Compound; Symmetry; Functional; Calculated max. energy gap near EF [eV]; Calculated energy separation between the highest filled and lowest empty states [eV]; experiment
ordered Ba0.5Sr0.5TiO3; #107; PBE+U; 2.229; 2.229; Ba0.5Sr0.5TiO3 (alloy, Pm-3m): optical gap = 3.05 eV (film, spin-coated at 5500 rpm on Si(100), annealed 850 C, reflectance Tauc plot)